First-principles data

- Li2W2O7 (P-1), -2% biaxial strain in the (001) plane: optB88-vdW electron effective mass 3.44 m0
- Sc3LaO6 (R3): PW91 (remark: doubtful) electron effective mass 4.29 m0
- SnSi4Ge5 (I-4): r²SCAN (remark: doubtful) electron effective mass 0.26 m0
- Ta2O5 (I4/mmm): GGA-PBE electron effective mass 0.41 m0
- Si2GeO6 (C2), (001)-plane biaxial strain: -2%: GGA-PBE electron effective mass 0.52 m0
- fluorite-type SnO2, in the ZrO2 lattice: AM05 (remark: doubtful: the gap is so narrow that the bands may be inverted) electron effective mass 0.12 m0; vs experiment: unstrained SnO2 (P42/mnm): electron mass 0.3 m_e (density-of-states)
- orthorhombic SiSe2, (100)-plane biaxial strain: +3%: GLLB-SC electron effective mass 0.76 m0
- Tl2AlGaSe2Te2, sheet: GGA-PBE electron effective mass 0.17 m0
- Ge4SSe2Te (Pm), under uniaxial strain of -0.75% in the [010] direction: LDA (remark: doubtful: the k-points may have missed a band edge, or a crossing of bands) electron effective mass 0.25 m0
- LiSrZrNbO6 (F-43m): r²SCAN electron effective mass 0.51 m0
- Al4As3Sb (Amm2): mBJ electron effective mass 0.18 m0
- In3Ga5N8 (Pm): GGA-PBEsol electron effective mass 0.10 m0